{"formula": "Ta6NbC7", "sg": "R-3m", "xc": "DFT (r2SCAN)", "lattice parameter a [Å]": 3.161, "unit cell dimension c [Å]": 54.19}